{"formula": "tetragonal SiS2", "sg": "I-42d, No. 122", "case": "sheared by +3.38% between the [110] and [001] axes", "xc": "DFT-r2SCAN", "lowest optical phonon at the zone centre (negative if imaginary) [cm⁻¹]": 123.9, "mean electronic relative permittivity": 4.854, "long-wavelength refractive index (mean over directions)": 2.203}
{"formula": "La2Ag3AuSi4", "sg": "C222", "xc": "DFT-HSE06", "lowest optical phonon at the zone centre (negative if imaginary) [cm⁻¹]": 73.49}